| compound | space group | method | remark | energy of mixing from Cs2TeCl6 and K2TeCl6 in the Fm-3m structure [meV/atom] |
|---|---|---|---|---|
| Cl6 Cs1 K1 Te1 | #216 | DFT (PBEsol) | doubtful: it includes the strain energy of another functional's geometry | 2.878 |